r2SCAN+rVV10 predicts that WMoO₆ (space group P2₁) has a formation energy from the elements of -2.21 eV per atom. r2SCAN meta-GGA predicts that Pt₄Zn₁₁Al (space group P4/mmm) has a formation energy from the elements of -0.47 eV per atom. r2SCAN+rVV10 predicts that Hf₂HS (space group P4/nmm) has a formation energy from the elements of -1.01 eV per atom. r2SCAN meta-GGA predicts that Zn₃BeS₄ (space group R3m) has a formation energy from the elements of -1.00 eV per atom.